Simulation summary

| compound | symmetry | system | functional | remark | result |
|---|---|---|---|---|---|
| Sn3K2Te5(100) slab | C2/m, no. 12 | film 20.4 angstroms in thickness | r2SCAN | - | calculated Eg 0.28 eV |
| ZrHfS2Se2 | - | P_Se (site 1 of 4) in a sheet, 1 of 12 replaced | SOGGA | doubtful | electron work function 6.01 eV |
| MgCdZn4S6 | P3m1 | neutral S vacancy (site 1 of 6), 36-atom cell | HSE06 | - | calculated widest gap in the density of states around EF 2.345 eV; calculated HOMO-LUMO energy gap ΔEHL 2.345 eV |
| 1T-TiSe2 | P-3m1 | - | rVV10 | - | electronic density of states near the Fermi level (within about 0.4 eV) 0.387 states/eV per atom |
| HfGa2-type Al2Ti | - | W_Ti, 1 of 8 replaced | HSEsol | - | electronic density of states near the Fermi level (within about 0.4 eV) 0.363 states/eV per atom |
| Sc2RuZn2 | I4/mmm | In substituting for Zn, 1 in 10 | MACE-MPA-0 (machine-learned potential) | - | energy of substitution 0.23 eV |
| Zn2Ca2Sr(100) slab | I4/mmm, no. 139 | film 9.8 angstroms in thickness | TM | - | electron work function 2.78 eV |
| AlPd3Sr2Si4 | P-4m2, no. 115 | Si_Pd^{×} (5-fold site), supercell size: 30 atoms, reference: pure elements | r2SCAN+SOC | doubtful: it includes the strain energy of another functional's geometry | formation enthalpy 0.98 eV |
| CoRhMgSi | F-43m, no. 216 | - | MACE-MPA-0 (machine-learned potential) | - | formation energy from the elements -0.51 eV per atom |
| PtPdNi2 | Cm | - | r2SCAN | - | electronic density of states near the Fermi level (within about 0.4 eV) 0.959 states/eV per atom; spin polarisation of the electronic states near the Fermi level -64.93 %; largest local spin magnetic moment μ_spin 1.033 μB |
| HgInAu5AgMg4 | P2/m, no. 10 | - | PET-MAD-S 1.6 (machine-learned potential) | - | polycrystalline transverse sound velocity 1.337 km s⁻¹; ΘD (elastic) 170.3 K |
| Cu3Ni3Co4 | P3m1, no. 156 | Al_Co (site 3 of 4), 25% Al-doped | PBEsol | - | electronic density of states near the Fermi level (within about 0.4 eV) 1.000 states/eV per atom; spin polarisation of the electronic states near the Fermi level -42.13 %; total spin moment per cell 4.626 μB; largest local spin magnetic moment μ_spin 1.690 μB |
| NbZr3N3(001) slab | Cmcm, no. 63 | film 4.6 angstroms in thickness | r2SCAN | - | electronic density of states near the Fermi level (within about 0.2 eV) 0.429 states/eV per atom |
| Ag3Cs3As2 | R-3m, no. 166 | - | OFR2 | - | formation energy from the elements -0.40 eV per atom |
| CaSrSiO4 | P2_1/m, no. 11 | Li_i^{×}, 28 atoms/cell | r2SCAN | - | largest displacement of a host atom 0.320 Å |
| Cd4SSe2Te | Pma2, no. 28 | Te_Se^{×} (site 2 of 2), supercell size: 32 atoms, reference: pure elements | HSE06 | - | formation enthalpy 0.41 eV |